According to DFT-PBE, a nanosheet of SnO2 (tin dioxide) has a calculated band-gap energy of 2.30 eV.
At the GW (G0W0@PBE) level, antifluorite lithium selenide (space group Fm-3m) (+1.5% isotropic strain within the (110) plane) shows a calculated band-gap energy of 4.48 eV.
According to GW (G0W0@PBE), ordered Mg0.75Zn0.25O (space group C2/m) has a calculated band-gap energy of 5.46 eV.
According to PBE+D3(BJ), ZnSiN2 (zinc silicon nitride) (space group P3m1) (+2.4% isotropic strain within the (0001) plane) has a calculated band-gap energy of 0.51 eV.
According to PBE0, SnSi2Ge3 (space group I-4m2) (under biaxial strain of +1.5% in the (001) plane, other dimensions fixed) has a calculated band-gap energy of 1.41 eV.
At the revTPSS level, Cs3GaP2 (space group C2/c) shows a calculated band-gap energy of 1.39 eV.
At the GLLB-SC level, MgZr2O5 (space group Cmcm) (+1.5% isotropic strain within the (001) plane) shows a calculated band-gap energy of 7.37 eV.
According to DFT-PBEsol, Ba2Sc2CAs2 (space group P-6m2) has a calculated band-gap energy of 0.00 eV.